DFT results

| compound | symmetry | system | functional | calculated energy band gap [eV] |
|---|---|---|---|---|
| Mg3YSc3 | P63/m | (0001) surface, 13.1 Å film | HSE06 | 0.00 |